CrF$_3$ (10-10) surface (space group R-3c), 7.1 Å thick layer / DFT-PBEsol / ionization potential (IP): 6.19 eV
NbRu$_3$ (space group P4/mmm), Ni incorporated on the Ru sublattice (Ni$_\text{Ru}$) (site 2 of 2), biaxial ε$_∥$ = -1.6% on (001), doping level 1/24 / DFT-r2SCAN / ΔE$_{sub}$: -0.32 eV